First-principles data

Mg3Zn11 in Immm by r2SCAN => mean Bader charge on magnesium atoms 1.58 e, mean Bader charge on zinc atoms -0.43 e
SiO$_2$ (silicon(IV) oxide) in Cmc2$_1$ by r2SCAN => mean Bader charge on silicon atoms 3.37 e, mean Bader charge on oxygen atoms -1.68 e
Cs4RbReO6 in C2/m by r2SCAN => mean Bader charge on cesium atoms 0.83 e, mean Bader charge on rubidium atoms 0.85 e, mean Bader charge on rhenium atoms 3.06 e, mean Bader charge on oxygen atoms -1.21 e
V3Cr2Fe in P4/mmm by r2SCAN => mean Bader charge on vanadium atoms 0.57 e, mean Bader charge on chromium atoms -0.41 e, mean Bader charge on iron atoms -0.87 e
Ba3La2YTe6 in C2/m by r²SCAN+rVV10 => mean Bader charge on barium atoms 1.28 e, mean Bader charge on lanthanum atoms 1.58 e, mean Bader charge on yttrium atoms 1.77 e, mean Bader charge on tellurium atoms -1.46 e
C16H18N2O9 in P1 by r²SCAN+rVV10 => mean Bader charge on carbon atoms 0.43 e, mean Bader charge on hydrogen atoms 0.40 e, mean Bader charge on oxygen atoms -1.26 e, mean Bader charge on nitrogen atoms -1.37 e
Na$_2$YWO$_4$(PO$_4$) in Ibca by r2SCAN => mean Bader charge on sodium atoms 0.91 e, mean Bader charge on yttrium atoms 2.32 e, mean Bader charge on tungsten atoms 2.94 e, mean Bader charge on phosphorus atoms 3.88 e, mean Bader charge on oxygen atoms -1.37 e
Mg$_3$Rh$_2$ in P4/mbm by r2SCAN => mean Bader charge on magnesium atoms 1.53 e, mean Bader charge on rhodium atoms -2.29 e
Sn$_3$Sb in P4/mmm by r²SCAN+rVV10 => mean Bader charge on tin atoms 0.12 e, mean Bader charge on antimony atoms -0.35 e
Pd$_6$Cu$_2$Al in Fmmm by r2SCAN => mean Bader charge on palladium atoms -0.41 e, mean Bader charge on copper atoms 0.23 e, mean Bader charge on aluminum atoms 2.01 e
AuNScZr2 in P4/mmm, #123 by r2SCAN => mean Bader charge on scandium atoms 1.56 e, mean Bader charge on zirconium atoms 1.57 e, mean Bader charge on gold atoms -2.63 e, mean Bader charge on nitrogen atoms -2.07 e
Ba$_6$Os$_2$ON$_6$ in R-3 by r2SCAN => mean Bader charge on barium atoms 1.37 e, mean Bader charge on osmium atoms 0.94 e, mean Bader charge on oxygen atoms -1.44 e, mean Bader charge on nitrogen atoms -1.40 e